Simulation summary

[DFT-HSE06] Cs4FeSbCl12 (P4/mmm, no. 123): calculated band-gap energy (incl. SOC) = 1.77 eV
[DFT-r2SCAN] MgGaAl2 (P4/mmm, no. 123): free-carrier plasma frequency = 9.72 eV, root-mean-square Fermi velocity = 14.2 ×10⁵ m/s, resistivity–mean free path product (ρλ) = 7.63 ×10⁻¹⁶ Ω m², plasma frequency along the direction where it is lowest = 9.68 eV, largest principal value of ω_p = 9.78 eV, resistivity–mean free path product along the best axis = 7.57 ×10⁻¹⁶ Ω m²
[r2SCAN+rVV10] Rb2NaNpSe4 (P2/m, no. 10): convex hull distance ΔE_hull = 77 meV per atom, cohesive energy per atom = 3.71 eV atom⁻¹, density = 5.06 g/cm³, heat of formation with spin-orbit effects included = -1.407 eV atom⁻¹
[DFT-HSE06] Al16Si2B6O37 (C2/m, no. 12): calculated E_g = 6.3 eV